Computed values

When the reaction Ru(EtCp)2 → C14H17Ru* + H* (by C-H scission; Ru(EtCp)2 = bis(ethylcyclopentadienyl)ruthenium) at a full inhibitor layer of (tert-butyl)(dimethylamino)dimethylsilane (bound by SiMe2(tBu)(NMe2) → SiC8H20N* + ½ H2; 1.9 per nm²), less one molecule per cell, on bare Ru(0001) (1.57 nm² cell, gas at 10 Pa) is calculated with transition-state theory on r2SCAN+rVV10 (remark: not checked against measurements; an unconfirmed saddle; the inhibitors move aside, over an unknown barrier; with estimated vibrations), the activation energy of the reaction from the adsorbed state, from the local Arrhenius slope at 250 °C is 0.34 eV, the log10 of the frequency factor for reaction of the adsorbed molecule in s⁻¹ at 250 °C is 13.1, the log10 k_fwd (k_fwd in s⁻¹, adsorbed reactant) at 250 °C is 9.8, the log10(k_rev/s⁻¹) at 250 °C is 6.3 and the log10 of the reaction probability at 250 °C is 0.0.
When the reaction [C2H5S]* + Ru(tmm)(CO)3 → [C2H5S]Ru(tmm)(CO)2* + CO (Ru(tmm)(CO)3 = tricarbonyl(trimethylenemethane)ruthenium) at a full inhibitor layer of diethyl disulfide (bound by Et2S2 → 2 C2H5S*; 2.8 per nm²), less one molecule per cell, on bare TiN(100) surface (lateral cell area 1.78 nm², under 10 Pa of gas) is calculated with transition-state theory on rev-vdW-DF2//r2SCAN+rVV10 (remark: not checked against measurements; a higher saddle may lie on the way; from a constrained structure, not a true saddle; with estimated vibrations), the activation energy of the reaction from the adsorbed state, from the local Arrhenius slope at 250 °C is 2.64 eV, the log10 k_fwd (k_fwd in s⁻¹, adsorbed reactant) at 250 °C is -12.4 and the log10 of the reaction probability at 250 °C is -24.1.
When the reaction [C7H5O2]* + MoO2Cl2 → Cl* + [C7H5O2]MoO2Cl at a full inhibitor layer of benzoic acid (bound by PhCOOH + OH* → C7H5O2* + H2O; 3.4 per nm²) on amorphous SiO2 with 4.1 OH per nm² (1.45 nm² cell, gas at 10 Pa) is calculated with transition-state theory on rev-vdW-DF2//r2SCAN+rVV10 (remark: not checked against measurements; a higher saddle may lie on the way; from a constrained structure, not a true saddle; one patch of a glass that a learned potential made; the slab has a lower form; with estimated vibrations), the activation energy of the reaction from the adsorbed state, from the local Arrhenius slope at 400 °C is 1.57 eV.
When the reaction Ru(acac)(CO)2* + H2 → RuH(CO)2* + Hacac on Cu2O(100) with 5.6 bridging OH per nm² (a model of copper's native oxide), carrying the product of O-H* + Ru(acac)2(CO)2 → O-Ru(acac)(CO)2* + Hacac (1.43 nm² cell, gas at 10 Pa) is calculated with transition-state theory on rev-vdW-DF2//r2SCAN+rVV10 (remark: not checked against measurements; a lower path may exist; the precursor's own reaction is doubtful; the reference surface relaxed to a lower form; the surface rearranged as it relaxed), the activation energy of the reaction from the adsorbed state, from the local Arrhenius slope at 250 °C is 1.26 eV, the log10 k_fwd (k_fwd in s⁻¹, adsorbed reactant) at 250 °C is 0.5, the log10(k_rev/s⁻¹) at 250 °C is -0.4 and the log10 of the reaction probability at 250 °C is -10.9.
When the reaction O-H* + HfCpCl3 → O-Hf(C5H5)Cl2* + HCl (HfCpCl3 = trichloro(cyclopentadienyl)hafnium) at a full inhibitor layer of butanethiol (bound by BuSH + OH* → C4H9S* + H2O; 3.3 per nm²) on a-HfO₂ with a surface OH coverage of 6.7 per nm² (lateral cell area 1.19 nm², under 10 Pa of gas) is calculated with transition-state theory on ωB97M-V//r2SCAN+rVV10 (remark: not checked against measurements; from a constrained structure, not a true saddle; one patch of a glass that a learned potential made; with estimated vibrations), the activation energy of the reaction from the adsorbed state, from the local Arrhenius slope at 250 °C is 1.15 eV, the log10 k_fwd (k_fwd in s⁻¹, adsorbed reactant) at 250 °C is 1.1 and the log10 of the reaction probability at 250 °C is -2.5.
We ran transition-state theory on r2SCAN+rVV10 on the reaction HfCp(OMe)3 → Hf(C5H5)(OMe)2* + OMe* (HfCp(OMe)3 = (cyclopentadienyl)trimethoxohafnium) at a full inhibitor layer of acetylacetone (enol) (bound by Hacac → C5H7O2* + ½ H2; 2.7 per nm²), less one molecule per cell, on Cu (111), bare (lateral cell area 1.48 nm², under 10 Pa of gas) (remark: not checked against measurements; a lower path may exist; the inhibitors move aside, over an unknown barrier; with estimated vibrations) and found that its activation energy of the reaction from the adsorbed state, from the local Arrhenius slope at 250 °C is 0.68 eV, its log10 of the frequency factor for reaction of the adsorbed molecule in s⁻¹ at 250 °C is 13.1, its log10 k_fwd (k_fwd in s⁻¹, adsorbed reactant) at 250 °C is 6.6, its log10(k_rev/s⁻¹) at 250 °C is 11.4 and its log₁₀ of the forward reaction rate per surface site (s⁻¹) at 250 °C, back reaction ignored is -1.6.
We ran transition-state theory on rev-vdW-DF2//r2SCAN+rVV10 on the reaction Hf(NMe2)4 → C8H23HfN4* + H* (by C-H scission; Hf(NMe2)4 = tetrakis(dimethylamido)hafnium) at a full inhibitor layer of (tert-butyl)(dimethylamino)dimethylsilane (bound by SiMe2(tBu)(NMe2) → SiC8H20N* + ½ H2; 2.0 per nm²) on W (110), bare (lateral cell area 1.48 nm², under 10 Pa of gas) (remark: not checked against measurements; the inhibitors move aside, over an unknown barrier; with estimated vibrations) and found that its activation energy of the reaction from the adsorbed state, from the local Arrhenius slope at 250 °C is 2.37 eV, its log10 k_fwd (k_fwd in s⁻¹, adsorbed reactant) at 250 °C is -14.3 and its log10 of the reaction probability at 250 °C is -28.5.
We ran transition-state theory on optB88-vdW//r2SCAN+rVV10 on the reaction Ge-H* + aniline → Ge-NHPh* + H2 on Ge(100) (2×1) reconstructed surface with every dimer atom capped by one H (lateral cell area 1.28 nm², under 10 Pa of gas) (remark: r2SCAN+rVV10 missed its lab check on sticking probabilities; a lower path may exist; with estimated vibrations) and found that its activation energy of the reaction from the adsorbed state, from the local Arrhenius slope at 250 °C is 1.85 eV, its log10 k_fwd (k_fwd in s⁻¹, adsorbed reactant) at 250 °C is -6.4, its log10(k_rev/s⁻¹) at 250 °C is -2.8 and its log10 of the reaction probability at 250 °C is -18.9.